Calculated properties

| Compound | Space group | System | Method | Result |
|---|---|---|---|---|
| orthorhombic Ti5Ga | #65 | uniaxial strain ∥ [001]: +3% | DFT-PBEsol | lowest optical phonon frequency at Γ (imaginary shown as negative) 149.6 cm^-1 |
| tetragonal KAgSe | #129 | strained +1.8% in shear between [001] and [110] | DFT-PBEsol | lowest optical phonon frequency at Γ (imaginary shown as negative) 43.37 cm^-1 |
| trigonal GaAl5NAs5 | #156 | - | DFT (r2SCAN) | lowest optical phonon frequency at Γ (imaginary shown as negative) -27.69 cm^-1 |
| Si11C | P3m1 | - | GFN1-xTB (tight binding) | lowest optical phonon frequency at Γ (imaginary shown as negative) -58.69 cm^-1 |
| trigonal ordered W0.75Mo0.25S0.5Se1.5 | #156 | +1.5% isotropic strain within the (0001) plane | PET-OMat-S+D3(BJ) (machine-learned potential) | lowest optical phonon frequency at Γ (imaginary shown as negative) 16.14 cm^-1 |
| rhombohedral Zr4CN3 | #166 | - | PET-MAD-S 1.6 (machine-learned potential) | lowest optical phonon frequency at Γ (imaginary shown as negative) 115.1 cm^-1 |
| tetragonal Ti2Ta2N3 | #139 | - | hybrid DFT (HSE06) | lowest optical phonon frequency at Γ (imaginary shown as negative) 118.1 cm^-1 |
| rhombohedral ZnIn2SnO6 | #146 | - | DFT-PBEsol | lowest optical phonon frequency at Γ (imaginary shown as negative) 109.9 cm^-1 |
| MgCd3O4 | P-43m | - | DFT (r2SCAN) | lowest optical phonon frequency at Γ (imaginary shown as negative) 79.53 cm^-1; Tr(κL)/3 at room temperature 10.54 W/m-K; κl,avg (300 K, no isotope scattering) 10.94 W/m-K |
| tetragonal sodium aluminum iodide (NaAlI4) | #82 | at the lattice parameters of CuAlI4 | N12 | lowest optical phonon frequency at Γ (imaginary shown as negative) 22.62 cm^-1; mean high-frequency relative permittivity 3.360; orientationally averaged refractive index in the long-wavelength limit 1.833; birefringence Δn (ne − no) 0.017 |
| tetragonal Pb2Hg2ZnS5 | #119 | - | DFT-PBEsol | lowest optical phonon frequency at Γ (imaginary shown as negative) -39.85 cm^-1 |
| Ta4MoPd | P4/mmm | - | MACE-MPA-0 (machine-learned potential) | lowest optical phonon frequency at Γ (imaginary shown as negative) 64.14 cm^-1 |
| orthorhombic Ca2SnTe3 | #71 | - | DFT-PBEsol | lowest optical phonon frequency at Γ (imaginary shown as negative) 51.38 cm^-1 |
| monoclinic Na2YSbO4 | #10 | - | r²SCAN+D3(BJ) | lowest optical phonon frequency at Γ (imaginary shown as negative) -203.8 cm^-1; mean high-frequency relative permittivity 4.467; orientationally averaged refractive index in the long-wavelength limit 2.114 |
| monoclinic hafnium trisulphide (HfS3) | #11 | uniaxial strain ∥ [010]: +3% | rVV10 | lowest optical phonon frequency at Γ (imaginary shown as negative) 68.30 cm^-1 |
| tetragonal ordered In0.25Ga0.5Al0.25Sb | #111 | - | DFT (LDA) | lowest optical phonon frequency at Γ (imaginary shown as negative) 41.98 cm^-1 |